Calculated properties

formula; symmetry; system; functional; remark; result
the reaction AlHCl* → AlCl* + H* on Al-terminated Al3Ta(110); -; -; harmonic transition-state theory on optB88-vdW//rev-vdW-DF2; the same calculation in rev-vdW-DF2 missed its lab check on barriers; "base-10 logarithm of the forward reaction rate constant in s⁻¹ at 200 °C 6.7; base-10 logarithm of the forward reaction rate constant in s⁻¹ at 300 °C 7.9; base-10 logarithm of the forward reaction rate constant in s⁻¹ at 400 °C 8.8"
t-ZrO2:Ba (P42/nmc) with 3.12% Ba on the cation sublattice and 1.56% charge-compensating V_O on the O sublattice; -; in-plane lattice fixed to the polar phase's (111) plane at +1% biaxial strain, most stable orientation of this phase, one Zr31BaO63 special quasirandom structure; LDA; "not checked against measurements; the tetragonal cell is distorted, and is tetragonal only on average"; mean high-frequency relative permittivity 5.49
polar orthorhombic (Pca21) HfO2 with Ti on 6.25% of the cation sites; -; (001) film at +1% biaxial strain, one quasi-random Hf30Ti2O64 cell; PBEsol; not checked against measurements; "εr^S (static, mean) 26.1; out-of-plane static dielectric constant at fixed strain 26.3; mean high-frequency relative permittivity 5.28; static dielectric constant for E ∥ a (long axis), clamped cell 22.6; clamped static relative permittivity along b 29.5; static relative permittivity εr along the polar c-axis at constant strain 26.3"
CHF3 at the OH-terminated 4H-SiC(0001) surface, one OH per topmost Si; -; associative (non-dissociative) adsorption at 1.02 nm⁻²; r2SCAN+rVV10; an idealized termination; "substrate deformation energy E_def,sub 0.04 eV; adsorbate distortion energy 0.00 eV; adsorbate-surface interaction energy E_int at the adsorbed geometry -0.30 eV; nonlocal dispersion contribution to the adsorption energy -0.14 eV; ΔE_ZPE on adsorption 0.02 eV; maximum adsorbate vibrational wavenumber (harmonic approximation) 3110 cm⁻¹"
NiZnSb; F-43m; -; PBEsol; not checked against measurements; squared Drude plasma energy 45.2 eV²
amorphous SiO2 with 4.1×10¹⁴ OH/cm²; -; "reaction O-H* + Mo(PhEt)2 → O-Mo(PhEt)(PhEt·H)* (Mo(PhEt)2 = bis(ethylbenzene)molybdenum) at a full inhibitor layer of trimethoxy(propyl)silane (bound by Si(nPr)(OMe)3 + H* → SiC5H13O2* + CH4O; 2.8 per nm²), cell footprint 1.45 nm², gas pressure set to 10 Pa"; transition-state theory on rev-vdW-DF2//r2SCAN+rVV10; "not checked against measurements; an unconfirmed saddle; one patch of a glass that a learned potential made; the product can fall back, so it assumes a further step that takes 1 s; the slab has a lower form; with estimated vibrations"; "log10 of the site-normalized net reaction rate in s⁻¹ at 150 °C, with competing channels neglected -48.2; log10 of the site-normalized net reaction rate in s⁻¹ at 250 °C, with competing channels neglected -42.0; log10 of the site-normalized net reaction rate in s⁻¹ at 350 °C, with competing channels neglected -37.7"
the reaction CH3NCCH2* + O* → CH3NCCH* + OH* on Ru(10-11); -; -; optB88-vdW//rev-vdW-DF2; not checked against measurements; ΔE_rxn (species adsorbed separately) 0.42 eV
monoclinic (P21/c) HfO2; -; clamped to the polar phase's (011) plane at +2% biaxial strain, in its own lowest orientation; PBEsol; not checked against measurements; "smallest of the three pseudocubic lattice parameters 4.888 angstrom; intermediate edge length of the pseudocubic cell 5.016 angstrom; longest pseudocubic lattice constant 5.333 angstrom"
β-silicon nitride; P63/m, hexagonal; point defect Al(Si), charge 0, spin 1/2, about Cs symmetry, nucleus: N with 3 Si at 1.74 to 1.76 Å, 2.82 Å from the atom with the most spin, mean of 2 alike; HSE06; -; p-projected spin magnetization within the atom's PAW sphere 0.081 electrons
Al(CH3CH(CH2)CH3)2F* decomposition to Al(CH3CH(CH2)CH3)F* and CH3CH(CH2)CH3* on the Al-terminated (110) surface of Al3Ti; -; -; harmonic transition-state theory on RPBE//rev-vdW-DF2; -; "base-10 logarithm of the forward reaction rate constant in s⁻¹ at 200 °C 9.3; base-10 logarithm of the forward reaction rate constant in s⁻¹ at 300 °C 9.8; base-10 logarithm of the forward reaction rate constant in s⁻¹ at 400 °C 10.1; log10 of the reverse rate coefficient in s⁻¹ per surface site at 300 °C, for unit coverages of the reacting species 6.0; log10 of the fraction of gas-phase collisions with the surface that lead to reaction at 300 °C -7.6"
reaction chd(g) → 4 C(s) + 2 CH4(g); -; chd: 1,3-cyclohexadiene; r2SCAN+rVV10//rev-vdW-DF2; not checked against measurements; "reaction energy without zero-point or thermal corrections -2.76 eV; reaction free energy ΔG(T = 200 °C, pi = 1 bar for each gas) -3.33 eV; reaction free energy ΔG(T = 300 °C, pi = 1 bar for each gas) -3.44 eV; reaction free energy ΔG(T = 400 °C, pi = 1 bar for each gas) -3.53 eV"
bare Si(100), with buckled dimers (p(2×2)); -; "band of the Hf-Cl stretch of Cl bonded to Hf (mixed with the motion of the slab's own bonds; the lower in wavenumber of 2 such; one mode per cell) at the reacting site after the step HfCl4 → HfCl3* + Cl*, 1.2 nm² cell"; PBEsol; "not checked against measurements; the product may have lower forms; less sure, as it couples to atoms that were held; rough, from few k-points"; integrated IR absorption intensity per cell, summed over both in-plane polarisations 110 km/mol
Ca4Ti3O10 member of the Ruddlesden-Popper homologous series; -; cell relaxed at zero pressure; r2SCAN+rVV10; "not checked against measurements; the Ruddlesden-Popper cell can't hold tilts that may lower it"; energy relative to 3 perovskite CaTiO3 + 1 rock-salt CaO 150.9 meV per formula unit
gas-phase reaction SeH(NEt2) → SeH(NHEt) + C2H4; -; -; ωB97M-V//PBE0-D3(BJ); not checked against measurements; "ΔH(298 K) of reaction 82.0 kJ mol⁻¹; reaction Gibbs energy, ΔrG, at T = 298 K and p = 1 bar 31 kJ mol⁻¹; reaction Gibbs energy, ΔrG, at T = 500 K and p = 1 bar -4 kJ mol⁻¹; reaction Gibbs energy, ΔrG, at T = 700 K and p = 1 bar -38 kJ mol⁻¹"
an O vacancy with added N near the interface of amorphous Al2O3 on bixbyite In2O3(001); -; 1.9 Å into the amorphous Al2O3 from interface 1; TASK; "one site in one model; the same calculation in HSE06 missed its lab check"; "(+2/+1) charge-transition level measured from the valence-band top of bixbyite In2O3 1.15 eV; (+1/0) charge-transition level measured from the valence-band top of bixbyite In2O3 1.09 eV"
germanium; -; point defect Ni(Ge), net spin moment: 2 μB for charge 0, 1 μB for charge -1; HISS; "the spin is unsure; such values missed their lab check"; "effective vibrational energy ħΩ of the charge 0 state along the 0/-1 configuration coordinate 11 meV; Franck–Condon relaxation energy in charge state -1 after a vertical transition from charge state 0 0.10 eV; S (q = -1, from the q = 0 geometry) 7.9; effective vibrational energy ħΩ of the charge -1 state along the 0/-1 configuration coordinate 12 meV; spectral width of the emission at T = 0 K (e⁻ capture, initial q = 0) 0.05 eV"